DFT results

Q: What does r2SCAN meta-GGA give for antisite nitrogen on the boron sublattice paired with a magnesium-for-boron substitution (N_B–Mg_B) in hexagonal boron nitride (experimental lattice constants, q = -1) (remark: such values missed their lab check, which had only other elements)?
A: The initial-state B 1s ΔBE referenced to the defect-free host (1 atom, distance to defect center 2.2 Å, algebraic minimum over 2 nonequivalent sites at that distance) is -1.56 eV, the initial-state chemical shift of the boron 1s binding energy, referenced to the perfect lattice, for the atom with the higher value of 2 distinct kinds lying 2.2 Å from the centre of the defect is -1.43 eV, the B 1s binding-energy shift from the defect-free crystal in the initial-state approximation (average of 2 atoms 3.1 Å from the defect center) is -1.64 eV, the initial-state ΔBE(B 1s) vs. defect-free crystal (single atom at r = 3.4 Å from defect center) is -1.61 eV, the initial-state ΔBE(B 1s) vs. defect-free crystal (single atom at r = 3.5 Å from defect center) is -0.75 eV and the initial-state ΔBE(B 1s) vs. defect-free crystal (single atom at r = 3.6 Å from defect center) is -0.78 eV.